Formula	Symmetry	Method	Average volume per atom [Å3/atom]
monoclinic Ru₂Ga₂Cu₃CaO₁₂	C2/m, monoclinic	r2SCAN meta-GGA	10.0